{"compound": "Bi2FeO(SeO3)2Cl3", "space_group": "P21/m", "method": "r2SCAN+U+rVV10", "E_hull [meV per atom]": 0.0, "density ρ [g cm⁻³]": 5.66, "ΔH_f (incl. SOC) [eV atom⁻¹]": -1.173}